Simulation summary

We ran LAK + Landauer transport on Al (fcc) STGB Σ13 [001] (510) (remark: the same calculation in r2SCAN missed its lab check) and found that its AR is 0.307 fΩ m², its mean probability of electron backscattering at the interface is 30.5 % and its areal Landauer conductance is 0.9938 ×10¹⁵ S/m².

We ran a mean-field microkinetic model on rev-vdW-DF2 (worse than guessing on published processes) on the Ru(cymene)(chd)/purge/H₂O/purge sequence for thermal ALD of Ru on Ru(0001) (doses: 10 Pa for 2 s then 100 Pa for 10 s, with 5 s purges, chd: 1,3-cyclohexadiene, cymene: p-cymene) (remark: this model missed its lab check; the model has no sink for the precursor's carbon, so any that stays limits growth; self-limited growth, with solid C favoured) and found that its net Ru GPC at 300 °C is 0.66 atoms/nm².

When the gas-phase reaction HfCp2Me2 + HF → HfCpMe2F + CpH is calculated with transition-state theory on CCSD(T)//PBE0-D3(BJ) (remark: not checked against measurements; the barrier from the reactants' complex may be much higher), the log10 of the pseudo-first-order rate coefficient (s⁻¹) at 200 °C under 100 Pa of the co-reactant is -4.9, the log10 of the pseudo-first-order rate coefficient (s⁻¹) at 300 °C under 100 Pa of the co-reactant is -3.5 and the log10 of the pseudo-first-order rate coefficient (s⁻¹) at 400 °C under 100 Pa of the co-reactant is -2.5.

We ran ωB97M-V/C-PCM//B3LYP-D4 on HF-promoted aqueous Si–Br hydrolysis in Si(SiH₃)₃–Br (a model cluster for Si after halogen etching) (3 further explicit waters, etchant at 1 mol/L, associative path) (remark: this method missed its lab check) and found that its free energy of the pre-reaction complex with respect to the isolated reactants at 25 °C is 30.6 kJ mol⁻¹, its relative Gibbs energy of the intermediate adduct (25 °C, separated reactants taken as zero) is 27.3 kJ mol⁻¹ and its G(product complex) − G(separated reactants) at 25 °C is 19.3 kJ mol⁻¹.

We ran r2SCAN+rVV10 on a loss peak (mostly the Ge-H stretch of GeH bonded to three Si) in the infrared difference spectrum (after less before, reacting groups only, field normal to the surface, 20 cm-1 line width) of the step H* + H* → H2(g) (at neighbouring atoms of two dimers in one row (Si-H and Ge-H)) on otherwise clean Si(001)-(2×1) surface (2.4 nm² cell) (remark: not checked against measurements; this method's intensities are noisy on Si and Ge, and weak ones by twofold or more; the product may have lower forms) and found that its magnitude of the negative IR difference peak per cell, as the intensity of one line of equal height is 23 km/mol.

When CH₃NH(a) → CH₃N(a) + H(a) on the Si-terminated (110) face of Mo₃Si is calculated with optB88-vdW//rev-vdW-DF2 (remark: not checked against measurements), the energy of reaction with all species adsorbed separately is 0.34 eV.

We ran detailed balance with unit sticking on r2SCAN+rVV10//rev-vdW-DF2 on TiCl₄ adsorbed on the (110) facet of Al₃Ti with Al as the terminating layer (remark: the same calculation in rev-vdW-DF2 missed its lab check on binding energies) and found that its log10 k_des (s⁻¹) at 200 °C is -8.2, its log10 k_des (s⁻¹) at 300 °C is -3.8 and its log10 k_des (s⁻¹) at 400 °C is -0.7.

When the reaction Si(CH3)2(N(C(CH3)(NCH(CH3)2))(CH(CH3)2))* → iPr-amd* + Si(CH3)2* on Cu(111) (iPr-amd: N,N'-diisopropylacetamidinate) is calculated with rev-vdW-DF2 (remark: this method missed its lab check), the transition-state energy relative to the adsorbed reactant is 0.67 eV.

We ran PBEsol on the hcp Ru(0001) / Al-terminated Cmmm Al2Ti(001) junction (listed from the bottom up, matched at 15:4 surface cells, strained by up to 1.8%, each crystal's close-packed rows turned from the last one's by 13°) (remark: the same calculation in r2SCAN missed its lab check; an idealized interface) and found that its W_ad of the Ru/Al₂Ti interface with Ru below is 4.20 J m⁻².

When a gain peak (mostly the O-H stretch of OH bonded to Hf) in the infrared difference spectrum (after less before, reacting groups only, field normal to the surface, 20 cm-1 line width) of the step (O)2HfCl2* + H2O → (O)2HfCl(OH)* + HCl (earlier: HfCl4 binds at O-H and loses Cl as HCl, then the grafted group loses Cl as HCl to another O-H) on hydroxylated (-111)-oriented monoclinic HfO₂ surface with 2.3 × 10¹⁴ terminal and 2.3 × 10¹⁴ bridging OH per cm² (1.3 nm² cell) is calculated with r2SCAN+rVV10 (remark: not checked against measurements; the product may have lower forms), the integrated absorption intensity A gained per cell, as for one IR line of equal height is 11 km/mol.

We ran optB88-vdW//rev-vdW-DF2 on *Ti(NH₃)I₂ → *Ti(NH₂)I₂ + *H on the N/Ti-terminated TiN(100) facet (remark: this method puts whole depositions too far uphill) and found that its energy of reaction with all species adsorbed separately is -0.55 eV.

We ran HSE06 ΔSCF on r2SCAN geometries on an O atom (neighbours Zn at 1.96 Å (which has 4 O), Ga at 1.99 Å (3 O), Zn at 2.00 Å (4 O), Zn at 2.09 Å (4 O); 3.05 Å from the defect) at an O vacancy (charge 0; the missing O was bonded to 1 In, 1 Ga and 1 Zn; nearest metals Ga at 1.5 Å, Zn at 1.7 Å, In at 2.4 Å, Zn at 3.2 Å and In at 3.7 Å) in amorphous In-Ga-Zn-O (In:Ga:Zn = 5:1:6) (remark: not checked against measurements; a learned potential made the glass) and found that its O 1s core-level binding energy shift relative to the O average in the defect-free film is 0.23 eV.